DFT results

Q: What does r2SCAN give for Ac3Pt8Au (R3m)?
A: The E_f is -0.97 eV/atom.

Q: What does r2SCAN give for the MnCo₂Ga₃(1 1 0) surface (P4/mmm) (treated as non-magnetic)?
A: The surface energy per unit area is 1.57 J/m2.

Q: What does r2SCAN give for the (021) surface of HfTi2O (Cmmm)?
A: The WF is 3.79 eV.

Q: What does HSE06 with spin-orbit coupling where it matters, over all directions give for Sr₂MgTeO₆ (C2/m)?
A: The me* is 0.43 m0.